DFT results

Task: estimate the r2SCAN+U result for monoclinic Sr2Ca2MnFe3O12 (space group Pm, #6).
Answer: EFG Vzz (Mn) 0.96 ×10²¹ V/m², electric field gradient asymmetry η at the manganese nucleus 0.58, magnitude of the Mn quadrupole coupling constant 7.63 MHz and highest Mn NQR frequency 2.16 MHz

Task: estimate the r²SCAN result for hexagonal intermetallic LiAuSn (space group P63/mmc, #194).
Answer: intraband plasma frequency 6.28 eV, vF,rms 10.7 ×10⁵ m/s, bulk resistivity × electron mean free path 14.0 ×10⁻¹⁶ Ω m², lowest plasma frequency ωp 5.57 eV, ωp,max 7.50 eV and ρ0λ along the best axis 11.0 ×10⁻¹⁶ Ω m²

Q: What does HSE06 give for tetragonal rubidium chromium chloride (Rb3CrCl7) (space group P4/mbm, #127)?
A: The calculated VBM–CBM gap is 0.79 eV.

Q: What does r²SCAN give for tetragonal intermetallic MgPd5Cu4 (space group P4/mmm, #123)?
A: The volume is 13.6 Å³/atom.

Q: What does r²SCAN give for recoil-free γ-ray resonance absorption by tin-119 in hexagonal intermetallic TiMn6Sn6 (space group P6/mmm, #191)?
A: The average Mössbauer isomer shift (IS) referenced to CaSnO3 or SnO2 is 1.84 mm/s.

Q: What does r²SCAN give for monoclinic intermetallic La2Mg3Pd2 (space group C2/m, #12)?
A: The Bader volume averaged over La sites is 26.7 Å3, the Bader volume averaged over Mg sites is 12.1 Å3 and the Bader volume averaged over Pd sites is 38.8 Å3.

Task: estimate the r²SCAN result for orthorhombic intermetallic CaCu6Au6 (space group Immm, #71).
Answer: volume 15.6 Å³/atom

Task: estimate the r²SCAN result for cubic intermetallic ScMgCd2 (space group Fm-3m, #225).
Answer: imaginary part of the interband dielectric function at 3 eV 20 and imaginary part of the interband dielectric function at 5 eV 7.3

Q: What does r2SCAN+rVV10 give for triclinic K2Se5S4 (space group P1, #1)?
A: The Bader volume averaged over K sites is 22.1 Å3, the Bader volume averaged over Se sites is 32.5 Å3 and the Bader volume averaged over S sites is 27.6 Å3.

Task: estimate the r²SCAN result for tetragonal intermetallic La4Ag (space group I4/mmm, #139).
Answer: DOS at the Fermi level 0.85 per eV per atom

Q: What does r²SCAN give for orthorhombic intermetallic NbV14W (space group Cmmm, #65)?
A: The C11 is 256 GPa, the C12 is 95.4 GPa, the C13 is 118 GPa, the C22 is 235 GPa, the C23 is 149 GPa and the C33 is 211 GPa.

Task: estimate the r2SCAN+rVV10 result for triclinic potassium cerium mercury bromide (KCeHg2Br8) (space group P-1, #2).
Answer: Ce magnetic moment 1.01 μ_B

Q: What does r²SCAN give for Sc2Pd4CuSn (space group R-3m)?
A: The reflectance dip wavelength is 530 nm and the R at the reflectance dip is 35 %.

Task: estimate the r2SCAN+rVV10 result for orthorhombic ordered Cs0.25K0.5Li0.25I (space group Cmcm, #63).
Answer: calculated lowest direct energy gap with spin–orbit effects 4.20 eV

Q: What does r²SCAN give for CeAu2In (space group Fm-3m)?
A: The 5d orbital population per Ce atom (occupied states) is 2.4, the centre of gravity of the occupied Ce 5d states with respect to the Fermi energy is -2.90 eV, the 4f orbital population per Ce atom (occupied states) is 1.1, the centre of gravity of the occupied Ce 4f states with respect to the Fermi energy is -0.45 eV, the 5d orbital population per Au atom (occupied states) is 9.6 and the centre of gravity of the occupied Au 5d states with respect to the Fermi energy is -4.60 eV.

Q: What does r2SCAN+U give for orthorhombic rubidium copper indium fluoride (RbCuInF6) (space group Imma, #74)?
A: The Bader volume averaged over Rb sites is 28.9 Å3, the Bader volume averaged over Cu sites is 8.7 Å3, the Bader volume averaged over In sites is 11.2 Å3 and the Bader volume averaged over F sites is 15.6 Å3.